Simulation summary

* diffusion of the pair of substitutional S and a vacancy on Al sites along the Σ5 (310)[001] symmetric tilt grain boundary in CsCl-type RhAl: r2SCAN meta-GGA (remark: not checked against measurements) defect segregation energy with respect to bulk RhAl (negative = bound) -2.60 eV